Simulation summary

According to PBE+D3(BJ), a two-dimensional (2D) nanosheet of 2H-vanadium disulfide (4 layers) has a density of states within about 0.2 eV of the Fermi level of 0.389 states/eV per atom, a spin polarisation near the Fermi level of -29.08 % and a largest spin moment on one atom of 0.781 μB.

At the revPBE level, the ZrCu₂P₂ (0001) surface in P3̄m1 (12.2 Å film) shows a density of states within about 0.2 eV of the Fermi level of 0.172 states/eV per atom.

At the DFT-PBEsol level, the titanium monosilicide (010) surface in Cmmm (6.2 Å film) shows a density of states within about 0.2 eV of the Fermi level of 0.751 states/eV per atom.

At the vdW-DF-cx level, RuCuBaAs₂ in I4̄m2 shows a density of states within about 0.2 eV of the Fermi level of 0.738 states/eV per atom.

According to DFT-PBE, a film with its surfaces parallel to the (0001) planes of niobium disilicide (about 9 Å thick, with Cr for the outermost Nb) has a density of states within about 0.2 eV of the Fermi level of 0.630 states/eV per atom, a spin polarisation near the Fermi level of -27.98 % and a largest spin moment on one atom of 2.340 μB.

According to DFT-PBEsol, SnAlAu₂ in P6̄m2 has a density of states within about 0.2 eV of the Fermi level of 0.284 states/eV per atom and a mean Fermi velocity of 10.78 10⁵ m/s.

According to RPBE, MnMgN₂ in I4̄2d (remark: doubtful) has a density of states within about 0.2 eV of the Fermi level of 0.565 states/eV per atom.

At the DFT-PBE level, the (010) surface of NbTiO4 in Cmmm (6.8 Å film) shows a density of states within about 0.2 eV of the Fermi level of 0.705 states/eV per atom.

At the RPBE level, the (110) surface of L10 NiFe in P4/mmm (3.5 Å film) shows a density of states within about 0.2 eV of the Fermi level of 0.967 states/eV per atom, a spin polarisation near the Fermi level of -66.45 % and a largest spin moment on one atom of 2.863 μB.

According to revPBE, the (11-20) surface of LuCoTeSe in P3m1 (5.6 Å film) has a density of states within about 0.2 eV of the Fermi level of 0.923 states/eV per atom.

According to DFT-PBEsol, the zirconium diarsenide (010) surface in Pnma (3.6 Å film) has a density of states within about 0.2 eV of the Fermi level of 0.390 states/eV per atom.

At the DFT-PBE level, the (010) surface of C54 TiSi2 in Fddd (8.2 Å film) shows a density of states within about 0.2 eV of the Fermi level of 0.533 states/eV per atom.

At the vdW-DF-cx level, the (001) surface of FeNi4 in Immm (6.1 Å film) shows a density of states within about 0.2 eV of the Fermi level of 1.729 states/eV per atom, a spin polarisation near the Fermi level of -71.91 % and a largest spin moment on one atom of 2.523 μB.

At the DFT (LDA) level, the rutile vanadium dioxide (001) surface (6.8 Å film) shows a density of states within about 0.2 eV of the Fermi level of 0.662 states/eV per atom.

At the DFT (LDA) level, the Co₂VTiSi₂ (100) surface in Pmn2₁ (3.6 Å film) shows a density of states within about 0.2 eV of the Fermi level of 1.133 states/eV per atom.

According to WC, the molybdenum (110) surface (15.7 Å film) has a density of states within about 0.2 eV of the Fermi level of 0.791 states/eV per atom.

According to DFT-PBE, the indium bismuthide (001) surface in P4/nmm (14.6 Å film) (remark: doubtful) has a density of states within about 0.2 eV of the Fermi level of 0.331 states/eV per atom.

At the DFT-PBE level, the AlB2-type titanium diboride (112̄0) surface in P6/mmm (10.6 Å film) shows a density of states within about 0.2 eV of the Fermi level of 0.452 states/eV per atom.

At the DFT (LDA) level, a (110) film of CeHfN2 (about 7 Å thick ({100} on the underlying cubic axes), with Lu for the outermost Ce) shows a density of states within about 0.2 eV of the Fermi level of 0.369 states/eV per atom.

According to DFT-r2SCAN, the distrontium cuprate (001) surface in Immm (6.3 Å film) (remark: doubtful) has a density of states within about 0.2 eV of the Fermi level of 0.111 states/eV per atom.

According to DFT-PBE, the Ni₂Pd (101̄0) surface in P3̄m1 (9.1 Å film) (remark: doubtful) has a density of states within about 0.2 eV of the Fermi level of 1.623 states/eV per atom and a largest spin moment on one atom of 0.838 μB.

According to PW91, a (001) film of CoAl5 (about 13 Å thick ({111} on the underlying cubic axes), with In for the outermost Al) has a density of states within about 0.2 eV of the Fermi level of 0.563 states/eV per atom.

According to DFT-r2SCAN, the (010) surface of CoNiSi2 in Pmn21 (15.4 Å film) has a density of states within about 0.2 eV of the Fermi level of 0.509 states/eV per atom.

At the DFT-r2SCAN level, a film with its surfaces parallel to the (100) planes of palladium monosilicide (about 11 Å thick, with Ge for the outermost Si) shows a density of states within about 0.2 eV of the Fermi level of 0.463 states/eV per atom.